Computed values

- Al3As3N8 (space group Pm): DFT (PBE) mean distance from the Al site to its first shell of neighbours 1.875 Å